Sr2Ir2In3Sn in Cm by r²SCAN -> EFG V_zz (Sn) 14.3 ×10²¹ V/m², Sn quadrupolar asymmetry parameter η_Q 0.23
ErRhSn in P6̄2m, no. 189 by r²SCAN -> EFG V_zz (Sn) -9.04 ×10²¹ V/m², Sn quadrupolar asymmetry parameter η_Q 0.79